Formula	Symmetry	Method	Result
Bi3As5O12	P1	r²SCAN+D4	lowest optical vibration at Γ 37 cm⁻¹; highest vibration at Γ, with the longitudinal shift 820 cm⁻¹; least principal static permittivity 8.74
Ti6FeSbO16	C2/m	r²SCAN	lowest optical vibration at Γ -55 cm⁻¹